According to r2SCAN with HSE06 band edges, interstitial As in chalcopyrite BeSiAs2 (I-42d) (remark: further charges may be stable) has a 300 K emission peak width (FWHM) for capture of a VBM hole by the -1 charge state of 0.24 eV.
At the r2SCAN with HSE06 band edges level, the $\mathrm{Ti_{i}}$ defect in Cu$_2$TiSe$_3$ (C2/m) (in the growth that favours it most) (remark: further charges may be stable) shows a defect formation energy with E$_F$ halfway between the VBM and CBM of 1.68 eV.
According to r2SCAN meta-GGA, the $\mathrm{Ti_{In}}$–$\mathrm{Si_{In}}$ center in bixbyite In$_2$O$_3$ (Ia-3) has a lowest energy found at a separation of 5.08 Å relative to the nearest-neighbor pair (charge state +2) of 0.51 eV and a lowest energy found at a separation of 5.13 Å relative to the nearest-neighbor pair (charge state +2) of 0.40 eV.
At the r2SCAN with HSE06 band edges level, Dy on Sn's site in Ag2SnGeS4 (Pmn21) (in the growth that favours it most) (remark: further charges may be stable) shows a defect formation energy with E$_F$ halfway between the VBM and CBM of 1.44 eV.
At the r2SCAN+rVV10 level, the (010) surface of Ba3ScBi3 (P21/c) (ending in Bi over Ba, half a plane of Ba, half a plane of Ba and ScBi2) shows a surface energy γ of 0.69 J/m^2.
According to PBE0, Ge on Al's site next to Zr on Al's site in α-Al2O3 (R-3c) has an association energy ($\mathrm{Ge_{Al}}$[+] + $\mathrm{Zr_{Al}}$[+] ⇌ ($\mathrm{Ge_{Al}}$–$\mathrm{Zr_{Al}}$)[2+], isolated defects minus complex) of -0.36 eV, an association energy ($\mathrm{Ge_{Al}}$[-] + $\mathrm{Zr_{Al}}$[+] ⇌ ($\mathrm{Ge_{Al}}$–$\mathrm{Zr_{Al}}$)[0], isolated defects minus complex) of 1.49 eV, an association energy ($\mathrm{Ge_{Al}}$[-] + $\mathrm{Zr_{Al}}$[0] ⇌ ($\mathrm{Ge_{Al}}$–$\mathrm{Zr_{Al}}$)[-], isolated defects minus complex) of 0.92 eV and an association energy ($\mathrm{Ge_{Al}}$[-] + $\mathrm{Zr_{Al}}$[-] ⇌ ($\mathrm{Ge_{Al}}$–$\mathrm{Zr_{Al}}$)[2-], isolated defects minus complex) of 1.38 eV.
According to r2SCAN with HSE06 band edges, the $\mathrm{Va_{O}}$ defect in Sc$_2$(SeO$_3$)$_3$ (P6$_3$/m) (site 12i at 0.17 0.75 0.58) (remark: further charges may be stable) has a zero-phonon line energy E$_{ZPL}$ for capture of an electron by the defect with charge +1 of 3.37 eV, a lattice relaxation energy for electron capture by the +1 charge state of 1.07 eV, an avg. phonon energy (e⁻ capture at q = +1) of 73 meV, a lower-bound Huang-Rhys factor for capture of an electron by the defect with charge +1 of 14.7, a classical nonradiative multiphonon (NMP) barrier for electron capture in charge state +1 of 1.24 eV and a luminescence peak if a centre of charge +1 captures an electron radiatively of 2.30 eV.
At the r2SCAN meta-GGA level, a random alloy of Cu2Hg0.25Mn0.75SiSe4 (Pmn21) shows a volume of 21.9 A^3/atom.
According to r2SCAN with HSE06 band edges, the $\mathrm{N_{Se}}$ defect in Cu$_2$Al$_2$SeS$_3$ (C2) (remark: further charges may be stable) has a (0/-) CTL above the VBM of 0.68 eV and a (0/-) CTL below the CBM of 2.17 eV.
At the r2SCAN+rVV10 with HSE06 band edges level, S vacancy in Tl3Cu3Ta2S8 (C2) (site 4c at 0.17 1.0 0.93, in the growth that favours it most) (remark: further charges may be stable) shows an E$_{form}$ at the VBM (q = +2) of 1.14 eV, an E$_{form}$ at the VBM (q = +1) of 1.62 eV, an E$_{form}$ at the VBM (q = 0) of 2.67 eV, an E$_{form}$ at the VBM (q = -1) of 4.95 eV, an E$_{form}$ at the VBM (q = -2) of 7.38 eV and an E$_{form}$ at the VBM (q = -3) of 10.20 eV.
At the r2SCAN+rVV10 with HSE06 band edges level, the $\mathrm{Va_{Bi}}$ defect in Ba$_2$BiInSe$_5$ (Cmc2$_1$) (in the growth that favours it most) (remark: further charges may be stable) shows a defect formation energy with E$_F$ halfway between the VBM and CBM of 1.68 eV.
At the r2SCAN meta-GGA level, Mg$_4$Ag$_2$In$_5$(10-1) surface (P2/m) (outermost layer In, subsurface Mg) shows a mean of the two principal surface stresses (tension positive) of 1.3 N/m.
Experiment gives BaTiO3 (P4mm) an electron affinity of 3.82 eV. At the r2SCAN meta-GGA level, rhombohedral BaTiO$_3$(10-10) surface (outermost layer a half layer of O, subsurface BaTiO, from the bulk band edges) shows a conduction band minimum below the vacuum level of 3.42 eV.
At the r2SCAN+rVV10 with HSE06 band edges level, the $\mathrm{As_{In}}$ defect in InAlAs$_2$ (R3m) shows a (2+/+) CTL above the VBM of 0.27 eV, a (2+/+) CTL below the CBM of 1.11 eV, a (+/0) CTL above the VBM of 0.69 eV and a (+/0) CTL below the CBM of 0.70 eV.
At the r2SCAN with HSE06 band edges level, the $\mathrm{Ti_{Zr}}$ defect in Sr$_4$Zr$_3$TiO$_{12}$ (P-1) (site 1a at 0 0 0, in the growth that favours it most) (remark: further charges may be stable) shows an E$_{form}$ at the VBM (q = 0) of 0.16 eV.
When ZnSe (F-43m) is measured, the surface energy is 0.6 J/m² ((110) face, fracture energy, fracture experiments). At the r2SCAN meta-GGA level, 6H-ZnSe(21-30) surface (P6$_3$mc) (outermost layer ZnSe, subsurface ZnSe) shows a surface energy γ of 0.52 J/m^2.
According to HSE06 hybrid DFT, GeSiS$_3$(110) surface (P2$_1$/c) (outermost layer Ge, subsurface 2 S, from the bulk band edges) has a conduction band minimum below the vacuum level of 3.08 eV.
According to r2SCAN meta-GGA, Cu$_2$GaAlSe$_4$(110) surface (I-4) (outermost layer CuGaSe$_2$, subsurface CuAlSe$_2$ and, on the other side, outermost layer CuAlSe$_2$, subsurface CuGaSe$_2$) has an average surface energy of 0.45 J/m^2 and an average of the principal surface stresses (mean of both faces, tension positive) of 0.5 N/m.
According to r2SCAN+rVV10, a self-trapped electron in TiGeTe6 (C2/m) (remark: no self-trapped carrier was found) has a polaron self-trapping energy of 0.00 eV.
According to r2SCAN with HSE06 band edges, the $\mathrm{Va_{Ru}}$ defect in VRuAs (F-43m) (in the growth that favours it most) (remark: further charges may be stable) has an E$_{form}$ at the VBM (q = +2) of 1.00 eV.
According to r2SCAN+rVV10, C$_8$H$_6$Cl$_2$HgN$_4$ (P2/c) has an exfoliation energy normalised by in-plane area of 20.5 meV/Å^2, an energy of exfoliation of 37 meV atom⁻¹ and an ionisation energy of the monolayer of 6.53 eV.
According to r2SCAN with HSE06 band edges, the $\mathrm{Va_{Mg}}$ defect in Ca$_2$MgO$_3$ (P-3m1) has a photoluminescence linewidth at 300 K for recombination of a conduction-band electron with the defect in charge state -1 of 0.64 eV.
At the r2SCAN meta-GGA level, Ti$_4$CO (I4$_1$md) shows a volume of 12.6 A^3/atom.
According to HSE06 hybrid DFT, the $\mathrm{Ni_{i}}$–$\mathrm{Se_{Si}}$ center in diamond cubic Si has an association energy ($\mathrm{Se_{Si}}$[2+] + $\mathrm{Ni_{i}}$[0] ⇌ ($\mathrm{Se_{Si}}$–$\mathrm{Ni_{i}}$)[2+], isolated defects minus complex) of -0.02 eV, an association energy ($\mathrm{Se_{Si}}$[+] + $\mathrm{Ni_{i}}$[0] ⇌ ($\mathrm{Se_{Si}}$–$\mathrm{Ni_{i}}$)[+], isolated defects minus complex) of 0.04 eV and an association energy ($\mathrm{Se_{Si}}$[0] + $\mathrm{Ni_{i}}$[0] ⇌ ($\mathrm{Se_{Si}}$–$\mathrm{Ni_{i}}$)[0], isolated defects minus complex) of 0.16 eV.
According to r2SCAN meta-GGA, VSbO$_4$ (I4$_1$md) has a closest Sb–O contact distance of 1.97 Å and a closest V–O contact distance of 1.97 Å.
At the r2SCAN meta-GGA level, a single silver impurity atom in Hf$_3$Ge$_2$ (P4/mbm) (remark: it replaces Hf) shows a dissolution enthalpy under solute-saturated conditions of 0.97 eV and a ΔV on adding the solute of -2.7 Å³ per solute atom.
At the r2SCAN+rVV10 with HSE06 band edges level, Se on As's site in K3AlAs2 (P-1) (site 2i at 0.13 0.91 0.54) shows a (+/0) CTL above the VBM of 1.12 eV and a (+/0) CTL below the CBM of 0.03 eV.
According to r2SCAN meta-GGA, CdZnSeS(11-20) surface (P3m1) (outermost layer CdZnSeS, subsurface CdZnSeS) has a surface relaxation Δz of the outer Zn atoms (relative to the slab center, outward positive) of -0.52 Å, a surface relaxation Δz of the outer S atoms (relative to the slab center, outward positive) of 0.20 Å, a surface relaxation Δz of the outer Cd atoms (relative to the slab center, outward positive) of -0.39 Å and a surface relaxation Δz of the outer Se atoms (relative to the slab center, outward positive) of 0.07 Å.
According to HSE06 hybrid DFT, the $\mathrm{Er_{Zn}}$ defect in CsErZnSe$_3$ (Cmcm) (remark: further charges may be stable; 4f levels left out) has a (+/0) CTL above the VBM of 2.58 eV and a (+/0) CTL below the CBM of 0.47 eV.
At the DD-RSH-CAM level, the $\mathrm{N_{S}}$ defect in AgCd$_2$InS$_4$ (I-42m) shows a (0/-) CTL above the VBM of 1.08 eV and a (0/-) CTL below the CBM of 1.22 eV.
At the r2SCAN meta-GGA level, CaPdIn(001) surface (Pnma) (outermost layer In, subsurface Pd) shows a surface energy γ of 1.12 J/m^2.
At the r2SCAN meta-GGA level, the (010) surface of Y4C5 (Pbam) (ending in half a plane of Y over C) shows a work function φ of 2.85 eV.